DFT results

GaTlSSe (C2/m, monoclinic), +1.5% axial strain in the [100] direction | rVV10 | lowest zone-center optical phonon frequency (negative if imaginary) 30.56 cm^-1
KBC (P63/mmc, hexagonal) | PET-OMAD-S (machine-learned potential) | lowest zone-center optical phonon frequency (negative if imaginary) 124.9 cm^-1
HfSi4C5 (P3m1, trigonal) | GFN1-xTB (tight binding) | lowest zone-center optical phonon frequency (negative if imaginary) 54.60 cm^-1
ScZn2SbO6 (R3), +3.6% uniaxial strain along [0001] | r²SCAN+D3(BJ)-ATM | lowest zone-center optical phonon frequency (negative if imaginary) 93.47 cm^-1 | average ε_∞ 4.232 | long-wavelength index of refraction (isotropic average) 2.057 | optical anisotropy Δn (n_e − n_o) 0.003